Computed values

Ca2Cu3 (P-3m1, trigonal), (11-20) surface plane, thickness t = 8.2 Å; r2SCAN+rVV10; E_surf 1.02 J m⁻²
GeO2 (C2/m), (001) surface, 6.0 Å film; r2SCAN+rVV10; E_surf 0.91 J m⁻²
Cd3Zn2SeTe4 (Imm2), (100) surface, 8.8 Å film; HISS (remark: doubtful: it includes the strain energy of another functional's geometry); E_surf 0.27 J m⁻²
Bi3AsSe3 (P2_1/m, monoclinic), (010) surface plane, thickness t = 10.5 Å; LDA (remark: doubtful: it includes the strain energy of another functional's geometry); E_surf 0.62 J m⁻²
Mg4NiAu2 (R-3m, rhombohedral), (10-10) surface plane, thickness t = 3.9 Å; rMS-RPBEl (remark: doubtful: it includes the strain energy of another functional's geometry); E_surf 1.06 J m⁻²
orthorhombic lanthanum yttrium oxide, (001) surface plane, thickness t = 11.7 Å; WC (remark: doubtful: it includes the strain energy of another functional's geometry); E_surf 1.24 J m⁻²
Y2Au2Pb (P4_2/mnm, tetragonal), (100) surface plane, thickness t = 4.0 Å; PBEsol; E_surf 1.20 J m⁻²
CsIF (I4/mmm, tetragonal), (110) surface plane, thickness t = 6.2 Å; PBEsol+D3; E_surf 0.18 J m⁻²
nickel(II) telluride (R3m, rhombohedral), (11-20) surface plane, thickness t = 10.3 Å; optB88-vdW (remark: doubtful: it includes the strain energy of another functional's geometry); E_surf 0.68 J m⁻²
Zr3Ti2Ag (P4/mmm), (101) surface, 11.9 Å film; HSE06 (remark: doubtful: it includes the strain energy of another functional's geometry); E_surf 1.72 J m⁻²
Tl2ZrBr6 (C2/m, monoclinic), (110) surface plane, thickness t = 11.9 Å; PBEsol (remark: doubtful: the cells may differ in a second way, such as a distortion that only some of them made, so their differences needn't come from the stated change); E_surf 0.02 J m⁻²
HgZn2S2Se (P3m1, trigonal), (11-20) surface plane, thickness t = 6.0 Å; r2SCAN; E_surf 0.39 J m⁻²